DFT results

## wurtzite ZnO (space group P6$_{3}$mc, hexagonal), Ta$_\text{Zn}$ center, q = +3, without phonon-carrier scattering, orientational average
HSE06 (partly with r2SCAN force constants) + T-matrix and Boltzmann transport results
remark: the same calculation in r2SCAN missed its lab check on dopants that give free carriers; the defect's scattering is probably a little low
threshold defect concentration (10% decrease in lattice thermal conductivity κ$_{lat}$, 300 K): 3.7e+18 cm^-3
threshold defect concentration (50% decrease in lattice thermal conductivity κ$_{lat}$, 300 K): 6.2e+19 cm^-3

## atokite (Pd$_{3}$Sn), r2SCAN-optimized geometry
r2SCAN + Boltzmann transport with a constant relaxation time results
remark: this method missed its lab check on Hall coefficients for a constant mean free path
normal Hall coefficient at 295 K (low field, negative for n-type conduction): 39.1 ×10⁻¹⁰ m³/C

## silicon vacancy close to the Si(001)/HfO$_{2}$ interface, site coordinated to 4 Si in the Si layer, 3.1 Å below its upper (001) interface with HfO$_{2}$ (interface 1)
DFT-HSE06 results
remark: one site in one model
total spin magnetization in charge state -1: 1 μB
R$_{min}$(Si-Si) across the vacancy (charge -1): 2.62 Å
peak single-atom spin from Hirshfeld population analysis, on Si, in the -1 charge state: 0.41 μB

## gas-phase dissociative electron attachment e⁻ + ZnCl2(SMe2) → ZnCl(SMe2)⁻ (as loosely held pieces) + Cl
PBE0-D3(BJ)//ωB97X-D3(BJ) results
remark: not checked against measurements
thermodynamic threshold energy at 0 K: 2.73 eV

## aqueous half-reaction [VF3(H2O)3] + e⁻ ⇌ [VF3(H2O)3]⁻
PBE0-D3(BJ)/SMD//B3LYP-D4 with 12 explicit outer waters results
remark: the method's mean absolute error on like measurements is 0.19 V
standard reduction potential vs. SHE: -0.70 V

## ScIr$_{3}$B (space group Pm$\bar{3}$m, cubic), r2SCAN-optimized geometry
DFT-PBEsol results
ρ₀ × λ, isotropic constant electron mean free path: 13.9 ×10⁻¹⁶ Ω m²

## amorphous Al$_{2}$O$_{3}$ with 7.2 OH/nm², reaction MoO2Br2 → MoO2Br* + Br*, lateral cell area 1.11 nm², under 10 Pa of gas
transition-state theory on rev-vdW-DF2//r2SCAN+rVV10 results
remark: this method missed its lab check on sticking probabilities; includes a surface proton's move; one patch of a glass that a learned potential made; other bonds change too; the product can fall back, so it assumes a further step that takes 1 s; the slab has a lower form; with estimated vibrations
log10(net TOF / s⁻¹) at 150 °C, without competing reactions: -1.2
log10(net TOF / s⁻¹) at 250 °C, without competing reactions: -2.6
log10(net TOF / s⁻¹) at 350 °C, without competing reactions: -4.5
log10(net TOF / s⁻¹) at 450 °C, without competing reactions: -5.8

## hydrolytic cleavage by H$_{3}$O⁺(aq) of the Si–O bond in Si(OH)F$_{2}$-OH, explicit solvation by 3 further H2O, 1 mol dm⁻³ etchant, by an associative mechanism
r2SCAN-D4/SMD//B3LYP-D4 results
remark: this method missed its lab check; probably too high, as the hydronium must stay beside the bond
Gibbs free energy change from the separated reactants to the product complex at 25 °C: 25.2 kJ/mol

## AlHF2 adsorbed on Al/Ni-terminated NiAl(110)
optB88-vdW//rev-vdW-DF2 results
remark: the same calculation in rev-vdW-DF2 missed its lab check on binding energies
harmonic-oscillator adsorption free energy at 10 Pa, 200 °C: -0.56 eV
harmonic-oscillator adsorption free energy at 10 Pa, 300 °C: -0.30 eV
harmonic-oscillator adsorption free energy at 10 Pa, 400 °C: -0.04 eV

## Ge (space group Fd$\bar{3}$m, cubic), N substituting for Ge at an intrinsic stacking fault (ISF) on (111), q = 0, impurity together with the carrier it contributes, as at high dopant concentration
r2SCAN (VASP) results
Bader charge of N at the site nearest the fault plane: -1.2 e
minimum N–Ge separation for the site nearest the fault plane: 2.131 Å
N off-site displacement (site nearest the fault plane): 0.02 Å
Bader charge of N far from the fault: -1.2 e
distance from N to its nearest Ge neighbor in the bulk-like region far from the fault: 2.132 Å
distance of the N atom from its ideal site in the bulk-like region far from the fault: 0.01 Å

## a shorted capacitor of polar (Pca21) Hf0.5Zr0.5O2 (001) between O-ended RuO2(100) electrodes, 8 cation planes thick, ordered alloy, rutile RuO2 strained to fit the film, abrupt single-domain model, polarization counted from cubic fluorite, polarized from bottom to top, with one O moved from the film's outermost layer into the electrode at the bottom interface, one per 79 Å², neutral cell
r2SCAN+rVV10 results
remark: not checked against measurements; the film became distorted at an interface
number of electrons donated by the defect to the bottom electrode's own atoms (Bader analysis): -0.01
Bader electron transfer from the defect to the top electrode atoms: 0.12
Bader charge of the moved O: -0.65 e
depth of the moved O past the electrode's first metal plane: 1.97 Å

## Cl occupying the oxygen site in amorphous 4:2:3 In-Ga-Zn oxide, site-averaged
DFT-r2SCAN results
remark: a learned potential made the glass; not checked against measurements; some of its traps are shallow in r2SCAN, and may ionise in a larger cell
transition level ε(+/-) measured down from the CBM: -1.11 eV

## one indium atom on an unsupported 1T-phase HfS$_{2}$ monolayer with one sulfur vacancy on the upper side, at the site where it settles coming from above
r2SCAN+rVV10 results
remark: this method missed its lab check
z coordinate relative to the sheet's mid-plane: 2.81 Å

## Zr5Rh2In4 (space group Pbam), r2SCAN structure, axes c < a < b
HSE06 + Boltzmann transport with a constant mean free path results
remark: the same calculation in r2SCAN missed its lab check; so anisotropic that a polycrystal's value can lie far from the mean
ordinary low-field Hall coefficient R$_{H}$ for B ∥ a at 295 K (negative for electrons): -12.0 ×10⁻¹⁰ m³/C
295 K ordinary Hall coeff. (low field, B along b, − for electrons, + for holes): -7.14 ×10⁻¹⁰ m³/C
initial slope dρ_H/dB of the ordinary Hall resistivity at 295 K for B ∥ c (negative if electron-like): -74.1 ×10⁻¹⁰ m³/C
ordinary R$_{H}$ at 295 K (low-field limit, directional average, negative if electron-like): -31.1 ×10⁻¹⁰ m³/C

## gaseous Si(nPr)Cl, name: chloro(propyl)silicon
ωB97M-V without VV10//ωB97X-D3(BJ) results
total dipole moment: 1.89 D

## CH$_{2}$CC + O → CHCC + OH reaction with all species adsorbed on Ir(211)
rev-vdW-DF2 results
remark: this method missed its lab check
activation barrier with respect to the separately adsorbed reactants: 2.08 eV

## Si(CH3)2* fragmentation step giving SiCH3* + CH3* on an Co(0001) slab
RPBE//rev-vdW-DF2 results
remark: not checked against measurements
reaction energy with each species adsorbed separately: 0.08 eV

## zinc-blende SiGe (space group F-43m), Ga on Si's site, an ordered alloy, in its lowest form at each charge
DFT-r2SCAN results
remark: not checked against measurements
triply degenerate eigenvalue of the elastic dipole tensor (q = -1, E$_{F}$ = E$_{v}$, > 0 for dilatation of the crystal): 1.6 eV

## wurtzite BeO (space group P63mc), Li on Be's site, charge -1, no free-carrier scattering, 1e20 defects/cm³, 300 K, relaxation-time approximation
PBEsol (partly with r2SCAN force constants) + T-matrix and Boltzmann transport results
remark: the same calculation in r2SCAN missed its lab check on dopants that give free carriers; the defect's scattering is probably a little low
frequency below which phonons carry 50% of the heat: 8.1 THz
MFP at the 50% point of the phonon thermal conductivity accumulation function: 64 nm

## product complex for the gas-phase ligand-exchange reaction WCl$_{5}$ + Zn(C$_{2}$H$_{5}$)$_{2}$ → W(C$_{2}$H$_{5}$)Cl$_{4}$ + Zn(C$_{2}$H$_{5}$)Cl, multiplicity: doublet
ωB97X-V results
bond length d_W–H of the additional bond between the two reacting species: 2.27 Å
MBO of the extra W–H bond between the two reactants: 0.16
Cl–Zn bond length for the shorter additional bond between the two reactants: 2.46 Å
Mayer BO (Cl-Zn, shorter additional reactant–reactant bond): 0.40
length of the longer additional bond between the reactants (Cl-Zn): 2.57 Å
MBO(Cl–Zn) for the longer additional inter-reactant bond: 0.29

## amorphous-phase Ga$_{2}$O$_{3}$, O atom (bonded to 3 Ga at 1.87 to 1.98 Å), defect-free, melt-quenched sample 4
DFT-r2SCAN results
remark: such values missed their lab check; a learned potential made the glass
¹⁷O QCC (C_Q): 4.93 MHz
electric-field-gradient (EFG) asymmetry η: 0.42

## gaseous Ta(NEtMe), name: (ethylmethylamido)tantalum
ωB97M-V//ωB97X-D3(BJ) results
energy of the relaxed anion relative to the anion at the neutral geometry: -0.05 eV

## the bcc W(110) / 4 atomic planes of bcc Ta(110) / bcc W(110) junction, listed from the bottom up, strained by up to 2.7%, close-packed rows parallel
DFT-PBEsol results
remark: the same calculation in r2SCAN missed its lab check; an idealized interface
work of adhesion W$_{ad}$ at the Ta/upper W interface: 6.54 J/m^2

## amorphous HfO$_{2}$ with 6.7 OH groups/nm², surface Hf atom (bonded to 6 O, and to O of the adsorbate; 3.3 Å below the adsorbate-free surface's top heavy atom) beside intact adsorbed Si(OEt)4, areal coverage of 0.84 per square nanometer
PBEsol ΔSCF on r2SCAN+rVV10 geometries results
remark: its lab check passed, but had no case like this; one small patch, and a learned potential made the glass; a bond of the surface opens; less sure for a transition metal in a compound
XPS chemical shift of Hf 4f7/2 from the substrate component: 0.43 eV